Simulation summary

* amorphous Al2O3 with 7.2 OH per nm², reaction [C5HF6O2]* + MoO2Cl2 → Cl* + [C5HF6O2]MoO2Cl at a full inhibitor layer of hexafluoroacetylacetone (enol) (bound by Hhfac + OH* → C5HO2F6* + H2O; 2.7 per nm²), less one molecule per cell,, 1.11 nm² cell: HSE06-D3(BJ)//r2SCAN+rVV10 (remark: not checked against measurements; from a constrained structure, not a true saddle; one patch of a glass that a learned potential made; the constraint may raise the top; the products lie above the transition state; the slab has a lower form) transition-state energy (relative to the separated reactants) 0.74 eV
* carbon at the asymmetric Σ9 (111)/(-1-15)[1-10] tilt boundary in face-centered cubic copper, one segregated atom for every 1.00 nm² of boundary: GGA-PBEsol (remark: the same calculation in r2SCAN missed its lab check) segregation energy from an interstitial site in bulk Cu (negative if bound) (most stable site) -0.71 eV
* amorphous In-Ga-Zn oxide (In:Ga:Zn = 10:1:1), In atom (bonded to 5 O; to 6 O without the defect; 2.45 Å from the defect) at an O vacancy (charge +2; the missing O was bonded to 3 In and 1 Zn; nearest metals In at 2.5 Å, In at 2.5 Å, In at 2.6 Å, Zn at 2.7 Å and In at 3.3 Å): r²SCAN (remark: not checked against measurements; a learned potential made the glass; without the cell's charged background, about 0.2 eV higher per unit of positive charge; with the core hole its sign may differ) initial-state In 1s binding-energy shift (relative to its element's mean in the defect-free film) -0.02 eV, initial-state In 1s binding-energy shift (relative to the same atom without the defect) 0.20 eV
* vapor-phase elimination of atomic O from ReOBr to give ReBr: r2SCAN-D4//ωB97X-D3(BJ) (remark: not checked against measurements; includes a large, rough spin-orbit shift; a ground state's spin is unsure) bond dissociation energy at 0 K 6.99 eV
* gas-phase reaction Pt(CO)⁺ → Pt + CO⁺: ωB97M-V//ωB97X-D3(BJ) (remark: not checked against measurements; includes a large, rough spin-orbit shift; unsure, as CCSD(T) disagrees; a ground state's spin is unsure) dissociation energy at 0 K 7.86 eV
* Si(111) surface with each topmost Si atom bonded to one H atom, etch step (*Si)GeH2F + HF(g) + H2O(g) → *SiH + GeH2F2(g) + H2O(g) (HF breaking the last Ge-Si back bond, with H2O as the proton's relay), in-plane cell area of 1.15 nm²: HSE06-D3(BJ)//r2SCAN+rVV10 with a ωB97M-V cluster correction (remark: not checked against measurements) co-adsorption energy of both molecules before reaction (negative if bound) -0.86 eV, reaction energy (from the separated reactants to the separated products) -0.15 eV, reaction energy (from the separated reactants to the adsorbed products, before desorption) -0.62 eV, desorption energy of both gaseous products 0.47 eV
* ditungsten nitride (I4_1/amd, #141), randomly placed O atoms on N sites, 6.2 defects per 100 lattice sites, i.e. 19% of the N sublattice: r2SCAN on PBEsol geometries rough share of the projected density of states at the Fermi level (on W) 94 %, rough share of the projected density of states at the Fermi level (on N) 5 %, rough share of the projected density of states at the Fermi level (on O) 1 %
* atomic F adsorbed on bare anatase TiO2(101), coverage of 0.86 nm⁻²: RPBE-D3//r2SCAN+rVV10 (remark: not checked against measurements) adsorption energy (negative if bound) -1.77 eV, adsorption energy (against half a free F2 molecule) -0.79 eV